Formula; Theory; Shortest nearest-neighbor distance across the interface [Å]; Interface dipole barrier [eV]
Pm-3m ScPt3(111) on R3m MoS2(0001); r2SCAN+rVV10; 2.42; 0.13
trigonal tin diselenide (0001) covered by cubic zirconium nitride (100); r2SCAN+rVV10; 2.70; -3.11